monoclinic TiMoSe₂Te₂ [#6], P = 1 GPa by PBE+D3(BJ) -> density of states within about 0.4 eV of the Fermi energy 0.634 states/eV per atom
TaMo3S8 [Pmm2] by r2SCAN+D3(BJ) -> density of states within about 0.4 eV of the Fermi energy 0.209 states/eV per atom
rhombohedral Li₂Fe₃NbO₈ [#166] by revPBE (remark: not the ground state) -> density of states within about 0.4 eV of the Fermi energy 0.331 states/eV per atom, spin polarisation of the electronic states near the Fermi level 0.19 %, largest atomic spin magnetic moment 3.959 μB
HfTi7N8 [P2/m], -0.5% biaxial strain in the (100) plane by PBEsol -> density of states within about 0.4 eV of the Fermi energy 0.392 states/eV per atom, strain-induced change in total energy 1.025 meV atom⁻¹, mean biaxial stress (tension positive) -3.181 GPa
monoclinic Zr₃WGe₃Si₅ [#3], applied [010]–[100] shear of +2.25% by LDA -> density of states within about 0.4 eV of the Fermi energy 0.291 states/eV per atom
tetragonal SrMnSO₂ [#123] by PBEsol -> density of states within about 0.4 eV of the Fermi energy 0.321 states/eV per atom, largest atomic spin magnetic moment 2.210 μB
monoclinic Cd₅HgTe₆ [#12], P = 2 GPa by PBE (remark: doubtful) -> density of states within about 0.4 eV of the Fermi energy 0.262 states/eV per atom
trigonal Hf₄Nb₂CN₅ [#164] by RPBE -> density of states within about 0.4 eV of the Fermi energy 0.242 states/eV per atom
γ-Nb₅Si₃ by PW91 -> density of states within about 0.4 eV of the Fermi energy 0.707 states/eV per atom
orthorhombic Mg₂Cu [#70], +2% uniaxial strain parallel to [010] by WC -> density of states within about 0.4 eV of the Fermi energy 0.348 states/eV per atom
AuCoSn2 [P3m1], +1.5% biaxial strain in the (0001) plane by r²SCAN (remark: doubtful: the average over energy may be far from the value at the Fermi level itself, and can even change the other way) -> density of states within about 0.4 eV of the Fermi energy 0.641 states/eV per atom
trigonal Hf₆CN₅ [#164] by PBEsol -> density of states within about 0.4 eV of the Fermi energy 0.279 states/eV per atom
rhombohedral Ti₄Co₇Ge₃Si₃ [#160], P = 2 GPa by PBEsol -> density of states within about 0.4 eV of the Fermi energy 0.741 states/eV per atom
Be12V [I4/mmm], +0.5% biaxial strain in the (001) plane by LDA -> density of states within about 0.4 eV of the Fermi energy 0.243 states/eV per atom, largest atomic spin magnetic moment 0.000 μB
RbTe2Se6 [R-3m] by r²SCAN -> density of states within about 0.4 eV of the Fermi energy 0.473 states/eV per atom
orthorhombic W₃ReS₈ [#25], +1.2% uniaxial strain parallel to [001] by r2SCAN+D3(BJ)-ATM -> density of states within about 0.4 eV of the Fermi energy 0.207 states/eV per atom, strain-induced change in total energy 1.543 meV atom⁻¹, uniaxial tensile stress (negative in compression) 2.271 GPa